First-principles data

Pb2Zn3Se4Te (R3m) by HSE06 hybrid DFT → calculated band-gap energy 0.6 eV
monoclinic YScIn₂N₄ (P2/m), (001) in-plane biaxial strain of +2.4%, no out-of-plane cell relaxation by r2SCAN meta-GGA → calculated band-gap energy 1.8 eV
half-Heusler VFeSb, 2.5 GPa by GGA-PBEsol → calculated band-gap energy 0.3 eV
BeCd3S2Se2 (R3m) by HSE06 hybrid DFT → calculated band-gap energy 1.9 eV
LaCl (C2/m) by HSE12s → calculated band-gap energy 0.0 eV
CdHg3Se4 (Cm) by r2SCAN meta-GGA → calculated band-gap energy 0.0 eV
orthorhombic CoIrGe₂ (Pmn2₁), +1% uniaxial deformation along [010] by HSE06 hybrid DFT (remark: doubtful: it relaxed to a cell whose proportions differ from the given one's by over 8%) → calculated band-gap energy 0.0 eV
rhombohedral AgTaCl₆ (R3̄) by HSE06 hybrid DFT → calculated band-gap energy 3.3 eV
orthorhombic Ir₆Zn₃Al₂Ga (Immm) by r2SCAN+SOC → calculated band-gap energy 0.0 eV
monoclinic Ta₃VC₂ (Pm) by HSE06 hybrid DFT → calculated band-gap energy 0.0 eV
Heusler HfPd2Sn (Fm-3m), +1.6% biaxial strain in the (001) plane, other dimensions held by GGA-PBEsol → calculated band-gap energy 0.0 eV
rhombohedral Ti₃Mo₃SnGe (R3) by HSE06 hybrid DFT → calculated band-gap energy 0.0 eV